DFT results

At the LDA level, Ge4TeSe3 (R3m) shows a lowest optical phonon frequency at Γ (imaginary shown as negative) of 58.22 cm^-1. At the PBEsol level, rutile magnesium fluoride (P4$_2$/mnm) (uniaxial strain ∥ [100]: -1.5%) shows a c of 3.061 Å, a mass per unit volume of 3.179 g/cm3, an avg. NN distance r$_{NN}$ of 1.979 Å, a shortest Mg–neighbor distance in the first coordination shell of 1.979 Å, a longest Mg bond length in the first coordination shell of 1.997 Å and a mean transverse strain ε$_{trans}$ of 0.550 %. When unstrained MgF2 (P42/mnm) is measured, a = 4.621, c = 3.053 Å. When unstrained MgF2 (sellaite, P42/mnm) is measured, the density is 3.15 g/cm³ (given as specific gravity).